DFT results

1. cubic Y2O3 (Ia-3), Ni on Y's site, on the 8a site with 6 O neighbours at a mean 2.28 Å: HSE06 (remark: this charge state isn't settled) distance from the Ni atom to its nearest neighbour, O (charge +3) 1.84 Å, displacement of the Ni atom from the lattice site (charge +3) 0.29 Å, distance from the Ni atom to its nearest neighbour, O (charge +1) 1.97 Å, displacement of the Ni atom from the lattice site (charge +1) 0.00 Å, distance from the Ni atom to its nearest neighbour, O (charge 0) 2.01 Å, displacement of the Ni atom from the lattice site (charge 0) 0.01 Å
2. rutile stannic oxide (P4_2/mnm, No. 136), Ni-on-Sn substitution: DD-RSH-CAM distance from the Ni atom to its nearest neighbour, O (charge +2) 1.80 Å, displacement of the Ni atom from the lattice site (charge +2) 0.42 Å, distance from the Ni atom to its nearest neighbour, O (charge +1) 1.98 Å, displacement of the Ni atom from the lattice site (charge +1) 0.00 Å, distance from the Ni atom to its nearest neighbour, O (charge -1) 2.02 Å, displacement of the Ni atom from the lattice site (charge -1) 0.00 Å